Computed values

According to HSE06, interstitial Ga near the a-HfO2/a-In3GaZn2O8 interface (0.0 Å into the amorphous In3GaZn2O8 from interface 2, bonded to 4 O at charge +3, bonded to 1 Ga + 3 O at charge +1) (remark: one site in one model) has a net spin magnetic moment in charge state +2 of 1 Bohr magnetons, a shortest interatomic distance from the Ga atom to a bonded neighbour, O, charge state +2 of 1.866 Å, a q_IAO(Ga), charge state +2 of 0.69 e and a Hirshfeld spin moment of the Ga atom carrying the most spin, charge state +2 of 0.39 Bohr magnetons.
At the HSE06 level, a Si vacancy decorated with 4 H atoms near the SiO2/Si(001) interface, model 2 (in the silicon, 2.7 Å away from interface 1) (remark: one site in one model) shows a net spin magnetic moment in charge state 0 of 0.00 Bohr magnetons.
According to HSE06, C_O with added H near the a-Al2O3/a-InGa3Zn2O8 interface (1.0 Å into the a-InGa3Zn2O8 from interface 1) (remark: one site in one model) has a net spin magnetic moment in charge state -1 of 0.00 Bohr magnetons.
According to HSE06, an interface-adjacent H interstitial in the HfO2/GaN(0001) heterostructure (1.2 Å into the GaN from interface 1, the Ga face, (0001), of GaN against HfO2, bonded to 1 N at charge +1, bonded to 1 Ga + 1 Hf at charge -1) (remark: one site in one model; its depth differs with its charge) has a net spin magnetic moment in charge state -1 of 0.00 Bohr magnetons, a shortest interatomic distance from the H atom to a bonded neighbour, Hf, charge state -1 of 1.948 Å and a q_IAO(H), charge state -1 of -0.24 e.
According to HSE06, interstitial C near the interface of Al2O3 on 4H-SiC(0001) (5.4 Å into the 4H-SiC from interface 2, the C face, (000-1), of 4H-SiC against Al2O3, bonded to 1 C + 2 Si at charge +2, bonded to 4 Si at charge -2) (remark: one site in one model) has a net spin magnetic moment in charge state +1 of 1 Bohr magnetons, a distance from the C atom to its nearest bonded neighbour, C, charge state +1 of 1.304 Å, a q_IAO(C), charge state +1 of -0.54 e and a Hirshfeld spin moment of the C atom carrying the most spin, charge state +1 of 0.45 Bohr magnetons.
According to HSE06, H interstitial (H_i) near the interface, o-Hf0.5Zr0.5O2(100) on a-SiO2 (z = 1.8 Å into a-SiO2 (z = 0 at interface 1), nearest bonded atoms 1 O at q = +1 and 1 Si at q = -1) (remark: one site in one model) has a net spin magnetic moment in charge state -1 of 0.00 Bohr magnetons, a shortest interatomic distance from the H atom to a bonded neighbour, Si, charge state -1 of 1.469 Å and a q_IAO(H), charge state -1 of -0.17 e.
According to HSE06, interstitial O near the interface of Al2SiO5 on GaN(0001) (1.3 Å into the amorphous Al2SiO5 from interface 2, the N face, (000-1), of GaN against Al2SiO5, bonded to 2 Al + 1 Si at charge +2, bonded to 3 Al at charge -2) (remark: one site in one model; the defect moves or rebonds away from this site) has a net spin magnetic moment in charge state +2 of 2 Bohr magnetons, a shortest interatomic distance from the O atom to a bonded neighbour, Si, charge state +2 of 1.601 Å, a q_IAO(O), charge state +2 of -0.89 e and a Hirshfeld spin moment of the N atom carrying the most spin, charge state +2 of 0.90 Bohr magnetons.
According to HSE06-D3(BJ) on r2SCAN+rVV10 geometries, the system of one Si atom and an unsupported 1H-WS2 monolayer with one vacant S site in its upper face (site it lands in, approaching from the top) has a total magnetic moment μ_tot (spin contribution) of 2 Bohr magnetons and a theoretical Γ-point energy gap Eg in a supercell with 80 sheet atoms of 0.67 eV.
At the HSE06 level, vacant Ga site near the interface of pseudomorphic Al0.25Ga0.75N on GaN(0001) (1.0 Å into the Al0.25Ga0.75N from interface 2, the N-face (000-1) of GaN against Al0.25Ga0.75N, site bonded to 4 N) (remark: one site in one model; the defect moves or rebonds away from this site) shows a net spin magnetic moment in charge state +4 of 1 Bohr magnetons, a nearest N–N spacing across the vacancy for q = +4 of 1.26 Å and a Hirshfeld spin moment of the N atom carrying the most spin, charge state +4 of 0.75 Bohr magnetons.
According to HSE06, V_O defect in the interface region of a-La2O3 on a-SiO2 (a-SiO2 side, 3.3 Å from interface 1, site with 2 Si nearest neighbors) (remark: one site in one model) has a net spin magnetic moment in charge state -1 of 1 Bohr magnetons, a nearest Si–Si spacing across the vacancy for q = -1 of 2.45 Å and a Hirshfeld spin moment of the Si atom carrying the most spin, charge state -1 of 0.52 Bohr magnetons.
According to HSE06, the C-for-Si substitution in the near-interface region of the SiO2/4H-SiC(11-20) stack (site in the amorphous SiO2 film, 0.6 Å off interface 2, bonds to 1 carbon and 3 oxygen) (remark: one site in one model) has a net spin magnetic moment in charge state 0 of 0.00 Bohr magnetons, a shortest interatomic distance from the C atom to a bonded neighbour, O, charge state 0 of 1.377 Å and a q_IAO(C), charge state 0 of 0.62 e.
At the HSE06 level, C_O with added F near the a-Al2O3/a-InGaZnO4 interface (1.2 Å into the a-InGaZnO4 from interface 1) (remark: one site in one model; its depth differs with its charge) shows a net spin magnetic moment in charge state -1 of 0.00 Bohr magnetons.
At the HSE06 level, the N-decorated V_O near the interface between Al2O3 and cation-terminated In0.5Ga0.5As(001) (0.1 Å from interface 1 into the In0.5Ga0.5As, whose upper (001) face is cation-terminated and abuts Al2O3) (remark: one site in one model) shows a net spin magnetic moment in charge state -1 of 0.00 Bohr magnetons, a shortest interatomic distance from the N atom to a bonded neighbour, Al, charge state -1 of 1.792 Å and a q_IAO(N), charge state -1 of -1.03 e.
According to HSE06, a Sb-substituted Si dangling-bond site (two Si and one O back-bonds) near the Al2O3/Si(001) interface (0.6 Å from the bottom Al2O3/Si(001) interface (interface 2), on the Si side) (remark: one site in one model) has a net spin magnetic moment in charge state -1 of 1 Bohr magnetons, a shortest interatomic distance from the Sb atom to a bonded neighbour, Si, charge state -1 of 2.543 Å, a q_IAO(Sb), charge state -1 of 0.16 e and a Hirshfeld spin moment of the Sb atom carrying the most spin, charge state -1 of 0.60 Bohr magnetons.
According to HSE06, interstitial H near the interface of SiO2 on GaN(1-100) (2.9 Å into the amorphous SiO2 from interface 2, bonded to 1 O at charge +1, bonded to 2 Ga at charge -1) (remark: one site in one model; its depth differs with its charge) has a net spin magnetic moment in charge state +1 of 0.00 Bohr magnetons, a shortest interatomic distance from the H atom to a bonded neighbour, O, charge state +1 of 1.027 Å and a q_IAO(H), charge state +1 of 0.39 e.
According to HSE06, an ordinary Si-Si bond in the interfacial region of SiO2 on relaxed Si0.25Ge0.75(001) (1.3 Å into the Si0.25Ge0.75 from interface 2, at a site bonded to 1 Ge + 2 O + 1 Si) (remark: one site in one model) has a net spin magnetic moment in charge state 0 of 0.00 Bohr magnetons and a shortest distance across the site, Si-Si (charge state 0) of 2.34 Å.
According to HSE06, the Ge3≡Ge• center with its central Ge replaced by B near the interface between Al2O3 and Ge(001) (0.5 Å from the bottom Al2O3/Ge(001) interface (interface 2), on the Ge side) (remark: one site in one model) has a net spin magnetic moment in charge state -1 of 1 Bohr magnetons, a shortest interatomic distance from the B atom to a bonded neighbour, Ge, charge state -1 of 2.035 Å, a q_IAO(B), charge state -1 of -0.56 e and a Hirshfeld spin moment of the B atom carrying the most spin, charge state -1 of 0.42 Bohr magnetons.
At the rev-vdW-DF2 on r2SCAN+rVV10 geometries level, one He atom on free-standing graphene with a four-atom hole (one C and its three neighbours) (at the physisorption minimum) shows a total magnetic moment μ_tot (spin contribution) of 0.01 Bohr magnetons.
At the HSE06 level, an N dangling bond (backed by two Ga and one Al) with Se in place of the N near the interface of Si3N4 on the polar faces of Al0.25Ga0.75N (1.1 Å into the Al0.25Ga0.75N from interface 2, the N face, (000-1), of Al0.25Ga0.75N against Si3N4) (remark: one site in one model) shows a net spin magnetic moment in charge state -1 of 1 Bohr magnetons, a shortest interatomic distance from the Se atom to a bonded neighbour, Ga, charge state -1 of 2.364 Å, a q_IAO(Se), charge state -1 of -0.12 e and a Hirshfeld spin moment of the Si atom carrying the most spin, charge state -1 of 0.52 Bohr magnetons.
At the HSE06 level, N on O's site with added H near the interface of amorphous SiO2 on amorphous InGaZnO4 (model 2) (3.5 Å into the amorphous InGaZnO4 from interface 2) (remark: one site in one model; the passivant doesn't stay bonded at the defect; its depth differs with its charge) shows a net spin magnetic moment in charge state +5 of 1 Bohr magnetons and a Hirshfeld spin moment of the N atom carrying the most spin, charge state +5 of 0.56 Bohr magnetons.
At the HSE06 level, a Ge dangling bond (backed by three Ge) with N in place of the Ge near the interface of GeO2 on Ge(001) (1.4 Å into the Ge from interface 2) (remark: one site in one model) shows a net spin magnetic moment in charge state -1 of 1 Bohr magnetons, a shortest interatomic distance from the N atom to a bonded neighbour, Ge, charge state -1 of 1.823 Å, a q_IAO(N), charge state -1 of -0.86 e and a Hirshfeld spin moment of the Ge atom carrying the most spin, charge state -1 of 0.35 Bohr magnetons.
At the HSE06 level, an In vacancy near the interface of pseudomorphic In0.5Ga0.5As on InP(001) (8.1 Å into the In0.5Ga0.5As from interface 1, at a site bonded to 4 As) (remark: one site in one model) shows a net spin magnetic moment in charge state -3 of 0.00 Bohr magnetons and a nearest As–As spacing across the vacancy for q = -3 of 3.49 Å.
According to HSE06, C_O with added F near the a-HfO2/a-InGaZnO4 interface (0.9 Å into the a-InGaZnO4 from interface 1) (remark: one site in one model) has a net spin magnetic moment in charge state 0 of 1 Bohr magnetons and a Hirshfeld spin moment of the C atom carrying the most spin, charge state 0 of 0.46 Bohr magnetons.
At the HSE06 level, an O vacancy with added 2 H near the interface of HfO2 on Si(001) (2.7 Å into the amorphous HfO2 from interface 1, the upper (001) face of Si against HfO2) (remark: one site in one model) shows a net spin magnetic moment in charge state +2 of 0.00 Bohr magnetons.